DFT results

Formula; Space group; Theory; Result
Ta2VCo2Mo; C2/m; DFT (r2SCAN); lowest Γ-point phonon frequency excluding acoustic modes (imaginary reported as negative) 73.47 cm^-1
Ag-Sn compound Ag7Sn; Fm-3m, no. 225; MACE-MPA-0 (machine-learned potential); heat of formation -0.01 eV per atom